orthorhombic K2TiO2(O2) (Pbcn) was studied in HSE06 hybrid DFT, where its ΔH_f equals -2.12 eV per atom.

triclinic Al3UMo4O20 (aluminum uranium molybdenum oxide) (P-1) was studied in r²SCAN+U, where its ΔH_f equals -2.38 eV per atom.

rhombohedral NaTh2S3 (sodium thorium sulfide) (R-3m) was studied in r2SCAN meta-GGA, where its ΔH_f equals -1.92 eV per atom.

Within r²SCAN+rVV10, cubic Ba3AsCl3 (Pm-3m) is found to have a ΔH_f of -2.40 eV per atom.